AlGa3P4 (P3m1), +5.4% shear strain between [0001] and [1-100] / LDA (remark: without LO-TO splitting) / top optical phonon 448 cm⁻¹